DFT results

the reaction SiH2N(C(CH3)(NCH3))(CH3)* → Me-amd* + SiH2* on Ru(10-15) (Me-amd: N,N'-dimethylacetamidinate) was studied in optB88-vdW//rev-vdW-DF2 (remark: the same calculation in rev-vdW-DF2 missed its lab check; further bonds break past the saddle), where its activation barrier relative to the adsorbed reactant equals 0.18 eV.
Within r2SCAN+rVV10//rev-vdW-DF2, the formation of CH$_{3}$CCHC(CH$_{3}$)O* and O* from acac* on the Mo(110) slab (acac: acetylacetonate) (remark: the same calculation in rev-vdW-DF2 missed its lab check) is found to have an activation barrier relative to the adsorbed reactant of 0.32 eV.